Calculated properties

RbKSc$_{2}$S$_{4}$ (space group P$\bar{6}$m2); PET-MAD-S 1.6+D3(BJ) (machine-learned potential); modulus of rigidity (Hill average): 35.61 GPa; modulus of elasticity (Hill average): 87.49 GPa; single-crystal elastic constant C11: 102.9 GPa; single-crystal elastic constant C12: 31.37 GPa; single-crystal elastic constant C13: 27.34 GPa; single-crystal elastic constant C33: 105.1 GPa
Cu$_{6}$ZnGa (space group P$\bar{6}$m2); PET-OMAD-S (machine-learned potential); modulus of rigidity (Hill average): 49.69 GPa; modulus of elasticity (Hill average): 133.0 GPa; single-crystal elastic constant C11: 207.6 GPa; single-crystal elastic constant C12: 116.6 GPa; single-crystal elastic constant C13: 86.54 GPa; single-crystal elastic constant C33: 239.2 GPa
MgTiAu$_{4}$ (space group Cmmm); SevenNet-0 (machine-learned potential); modulus of rigidity (Hill average): 16.42 GPa; modulus of elasticity (Hill average): 47.10 GPa; Poisson's ratio from the Hill-averaged bulk and shear moduli: 0.434; polycrystalline P-wave velocity: 3.238 km/s; polycrystalline shear wave velocity: 1.105 km/s; Θ$_{D}$ (elastic): 143.6 K
WCuNi6 (space group P4/mmm); PET-OMat-S (machine-learned potential); modulus of rigidity (Hill average): 89.58 GPa; modulus of elasticity (Hill average): 235.1 GPa; single-crystal elastic constant C11: 291.2 GPa; single-crystal elastic constant C12: 167.2 GPa; single-crystal elastic constant C13: 172.3 GPa; single-crystal elastic constant C33: 271.8 GPa
TaNbMo$_{2}$ (space group Pmmm); MACE-MPA-0 (machine-learned potential); modulus of rigidity (Hill average): 77.82 GPa; modulus of elasticity (Hill average): 211.5 GPa; Poisson's ratio from the Hill-averaged bulk and shear moduli: 0.359; polycrystalline P-wave velocity: 5.546 km/s; polycrystalline shear wave velocity: 2.600 km/s; Θ$_{D}$ (elastic): 340.3 K
MgHgS$_{2}$ (space group Pmc2$_{1}$); SevenNet-l3i5 (machine-learned potential); modulus of rigidity (Hill average): 15.67 GPa; modulus of elasticity (Hill average): 42.30 GPa; Poisson's ratio from the Hill-averaged bulk and shear moduli: 0.349; polycrystalline P-wave velocity: 3.760 km/s; polycrystalline shear wave velocity: 1.809 km/s; Θ$_{D}$ (elastic): 206.9 K
Rh$_{7}$Cd (space group Fm$\bar{3}$m); PET-OMat-S (machine-learned potential); modulus of rigidity (Hill average): 110.2 GPa; modulus of elasticity (Hill average): 281.2 GPa; single-crystal elastic constant C11: 308.2 GPa; single-crystal elastic constant C12: 160.0 GPa; single-crystal elastic constant C44: 143.8 GPa; Poisson's ratio from the Hill-averaged bulk and shear moduli: 0.276
SrMg5Te6 (space group C2/m); PET-MAD-S 1.6 (machine-learned potential); modulus of rigidity (Hill average): 27.43 GPa; modulus of elasticity (Hill average): 68.23 GPa; Poisson's ratio from the Hill-averaged bulk and shear moduli: 0.244; polycrystalline P-wave velocity: 4.110 km/s; polycrystalline shear wave velocity: 2.393 km/s; Θ$_{D}$ (elastic): 259.8 K
MnCoPt$_{2}$Ni$_{2}$ (space group P2/m); PET-OMat-S (machine-learned potential); modulus of rigidity (Hill average): 82.93 GPa; modulus of elasticity (Hill average): 217.3 GPa; Poisson's ratio from the Hill-averaged bulk and shear moduli: 0.310; polycrystalline P-wave velocity: 4.765 km/s; polycrystalline shear wave velocity: 2.499 km/s; Θ$_{D}$ (elastic): 354.3 K
Na$_{2}$BrI (space group P4/mmm); SevenNet-l3i5 (machine-learned potential); modulus of rigidity (Hill average): 8.44 GPa; modulus of elasticity (Hill average): 21.65 GPa; energy difference ΔE with respect to the Imma phase: 6.41 meV per atom; Poisson's ratio from the Hill-averaged bulk and shear moduli: 0.282; polycrystalline P-wave velocity: 2.883 km/s; polycrystalline shear wave velocity: 1.590 km/s
PbZrN2 (space group R-3m), on the lattice of CaZrN2; DFT-PBEsol; modulus of rigidity (Hill average): 122.5 GPa; modulus of elasticity (Hill average): 317.1 GPa; single-crystal elastic constant C11: 407.8 GPa; single-crystal elastic constant C12: 139.2 GPa; single-crystal elastic constant C13: 200.5 GPa; single-crystal elastic constant C33: 422.3 GPa
USbSe (space group P4/nmm); MACE-MPA-0 (machine-learned potential); modulus of rigidity (Hill average): 42.44 GPa; modulus of elasticity (Hill average): 105.2 GPa; single-crystal elastic constant C11: 120.0 GPa; single-crystal elastic constant C12: 81.37 GPa; single-crystal elastic constant C13: 22.34 GPa; single-crystal elastic constant C33: 122.2 GPa
Sc$_{2}$MnCuGe$_{4}$ (space group Amm2); SevenNet-l3i5 (machine-learned potential); modulus of rigidity (Hill average): 23.04 GPa; modulus of elasticity (Hill average): 63.60 GPa; Poisson's ratio from the Hill-averaged bulk and shear moduli: 0.380; polycrystalline P-wave velocity: 4.331 km/s; polycrystalline shear wave velocity: 1.903 km/s; Θ$_{D}$ (elastic): 252.4 K
NaCdPbSb (space group F$\bar{4}$3m); vdW-DF3-opt2; modulus of rigidity (Hill average): 5.16 GPa; modulus of elasticity (Hill average): 14.72 GPa; single-crystal elastic constant C11: 36.95 GPa; single-crystal elastic constant C12: 31.82 GPa; single-crystal elastic constant C44: 8.21 GPa; Poisson's ratio from the Hill-averaged bulk and shear moduli: 0.427
Fe$_{7}$InN$_{2}$ (space group P4/mmm); MACE-MPA-0 (machine-learned potential); modulus of rigidity (Hill average): 77.38 GPa; modulus of elasticity (Hill average): 201.2 GPa; single-crystal elastic constant C11: 269.4 GPa; single-crystal elastic constant C12: 103.5 GPa; single-crystal elastic constant C13: 125.8 GPa; single-crystal elastic constant C33: 258.8 GPa
Zn2PbSe4 (space group I-42m), on the lattice of Zn2SnSe4; SevenNet-0 (machine-learned potential); modulus of rigidity (Hill average): 9.26 GPa; modulus of elasticity (Hill average): 25.44 GPa; single-crystal elastic constant C11: 43.37 GPa; single-crystal elastic constant C12: 29.41 GPa; single-crystal elastic constant C13: 29.75 GPa; single-crystal elastic constant C33: 37.52 GPa
YRu2Zn3 (space group P6/mmm); PET-OMAD-S (machine-learned potential); modulus of rigidity (Hill average): 52.42 GPa; modulus of elasticity (Hill average): 139.4 GPa; single-crystal elastic constant C11: 175.2 GPa; single-crystal elastic constant C12: 108.0 GPa; single-crystal elastic constant C13: 102.5 GPa; single-crystal elastic constant C33: 273.9 GPa
ScYAsSb (space group R3m); MACE-MPA-0 (machine-learned potential); modulus of rigidity (Hill average): 42.49 GPa; modulus of elasticity (Hill average): 105.9 GPa; single-crystal elastic constant C11: 121.3 GPa; single-crystal elastic constant C12: 36.57 GPa; single-crystal elastic constant C13: 49.56 GPa; single-crystal elastic constant C33: 113.0 GPa
CdIn$_{4}$P$_{4}$Se (space group R3m); PET-MAD-S 1.6 (machine-learned potential); modulus of rigidity (Hill average): 26.40 GPa; modulus of elasticity (Hill average): 69.25 GPa; single-crystal elastic constant C11: 103.5 GPa; single-crystal elastic constant C12: 43.04 GPa; single-crystal elastic constant C13: 36.28 GPa; single-crystal elastic constant C33: 112.3 GPa
Cs$_{2}$PtAs$_{2}$ (space group Cmcm); DFT-r2SCAN; modulus of rigidity (Hill average): 8.68 GPa; modulus of elasticity (Hill average): 22.66 GPa; Poisson's ratio from the Hill-averaged bulk and shear moduli: 0.305; polycrystalline P-wave velocity: 2.297 km/s; polycrystalline shear wave velocity: 1.216 km/s
TiCo$_{4}$Ir (space group F$\bar{4}$3m); MACE-MPA-0 (machine-learned potential); modulus of rigidity (Hill average): 89.96 GPa; modulus of elasticity (Hill average): 236.0 GPa; single-crystal elastic constant C11: 325.7 GPa; single-crystal elastic constant C12: 150.5 GPa; single-crystal elastic constant C44: 91.57 GPa; Poisson's ratio from the Hill-averaged bulk and shear moduli: 0.312
LiZnSeH (space group R$\bar{3}$m); PET-OMAD-S (machine-learned potential); modulus of rigidity (Hill average): 18.91 GPa; modulus of elasticity (Hill average): 48.14 GPa; single-crystal elastic constant C11: 77.40 GPa; single-crystal elastic constant C12: 29.43 GPa; single-crystal elastic constant C13: 23.06 GPa; single-crystal elastic constant C33: 36.84 GPa
Ni5Pt3 (space group I-4m2); MACE-MPA-0 (machine-learned potential); modulus of rigidity (Hill average): 84.45 GPa; modulus of elasticity (Hill average): 224.4 GPa; single-crystal elastic constant C11: 285.2 GPa; single-crystal elastic constant C12: 184.1 GPa; single-crystal elastic constant C13: 180.2 GPa; single-crystal elastic constant C33: 304.0 GPa
Sr$_{2}$ZrPdO$_{6}$ (space group Fm$\bar{3}$m); DFT-PBEsol; modulus of rigidity (Hill average): 91.84 GPa; modulus of elasticity (Hill average): 233.6 GPa; single-crystal elastic constant C11: 355.7 GPa; single-crystal elastic constant C12: 77.91 GPa; single-crystal elastic constant C44: 69.21 GPa
LaCeCu$_{2}$Sn$_{2}$ (space group P$\bar{6}$m2); MACE-MPA-0 (machine-learned potential); modulus of rigidity (Hill average): 35.29 GPa; modulus of elasticity (Hill average): 88.07 GPa; single-crystal elastic constant C11: 135.4 GPa; single-crystal elastic constant C12: 42.47 GPa; single-crystal elastic constant C13: 44.67 GPa; single-crystal elastic constant C33: 52.35 GPa
SrCoPdO6 (space group P312); PET-OMat-S (machine-learned potential); modulus of rigidity (Hill average): 32.85 GPa; modulus of elasticity (Hill average): 87.85 GPa; single-crystal elastic constant C11: 166.2 GPa; single-crystal elastic constant C12: 94.17 GPa; single-crystal elastic constant C13: 57.25 GPa; single-crystal elastic constant C33: 102.0 GPa
InAl$_{6}$P$_{2}$As$_{5}$ (space group Imm2); PET-OMAD-S (machine-learned potential); modulus of rigidity (Hill average): 35.60 GPa; modulus of elasticity (Hill average): 91.23 GPa; Poisson's ratio from the Hill-averaged bulk and shear moduli: 0.281; empirical Vickers hardness estimate: 5.376 GPa; polycrystalline P-wave velocity: 5.620 km/s; polycrystalline shear wave velocity: 3.101 km/s
Ca2SnO4 (space group I4/mmm), at 16 GPa; rigid-ion Morse (force field); modulus of rigidity (Hill average): 74.84 GPa; modulus of elasticity (Hill average): 199.9 GPa; single-crystal elastic constant C11: 386.8 GPa; single-crystal elastic constant C12: 97.48 GPa; single-crystal elastic constant C13: 126.2 GPa; single-crystal elastic constant C33: 353.0 GPa
NaBaCdBi (space group F$\bar{4}$3m); MACE-MPA-0 (machine-learned potential); modulus of rigidity (Hill average): 7.70 GPa; modulus of elasticity (Hill average): 20.58 GPa; single-crystal elastic constant C11: 33.85 GPa; single-crystal elastic constant C12: 14.65 GPa; single-crystal elastic constant C44: 6.64 GPa; Poisson's ratio from the Hill-averaged bulk and shear moduli: 0.337
sodium yttrium oxide (space group P6$_{3}$/mmc), at 10 GPa; PET-MAD-S 1.6 (machine-learned potential); modulus of rigidity (Hill average): 57.35 GPa; modulus of elasticity (Hill average): 148.8 GPa; single-crystal elastic constant C11: 273.6 GPa; single-crystal elastic constant C12: 79.69 GPa; single-crystal elastic constant C13: 55.90 GPa; single-crystal elastic constant C33: 193.1 GPa
ScNi$_{4}$Zn (space group F$\bar{4}$3m); SevenNet-l3i5 (machine-learned potential); modulus of rigidity (Hill average): 54.19 GPa; modulus of elasticity (Hill average): 146.2 GPa; single-crystal elastic constant C11: 214.7 GPa; single-crystal elastic constant C12: 135.6 GPa; single-crystal elastic constant C44: 66.89 GPa; Poisson's ratio from the Hill-averaged bulk and shear moduli: 0.349
Ga$_{6}$PAs$_{2}$Sb$_{3}$ (space group P1); PET-MAD-S 1.6 (machine-learned potential); modulus of rigidity (Hill average): 35.63 GPa; modulus of elasticity (Hill average): 88.56 GPa; Poisson's ratio from the Hill-averaged bulk and shear moduli: 0.243; empirical Vickers hardness estimate: 5.380 GPa; polycrystalline P-wave velocity: 4.460 km/s; polycrystalline shear wave velocity: 2.600 km/s